Simulation summary

PET-OMat-S (machine-learned potential) predicts that orthorhombic Y3Ni4As4 (Immm) has an atomic volume of 17.3 Å3/atom.
HSE12 gives LiAg2MoO3F3 (R3) (on the lattice of Na2LiMoO3F3) a calculated electronic band gap of 3.94 eV.